First-principles data

When the C_N–Mg_B center in c-boron nitride (charge -1, spin 1/2, about C3v symmetry, nucleus: B with 4 N at 1.54 to 1.57 Å, 3.73 Å from the atom with the most spin, mean of 3 alike) is calculated with HSE06 (remark: in a test radical the isotropic part was over 25% off the all-electron value), the ¹¹B Fermi contact term A_iso is 6.39 MHz and the dipolar hyperfine coupling T of ¹¹B (A∥ = a_iso + 2T) is 1.37 MHz.